ordered PtS1.5Se0.5, free-standing 2D crystal
functional: DFT-PBE
remark: doubtful
electron affinity: 4.38 eV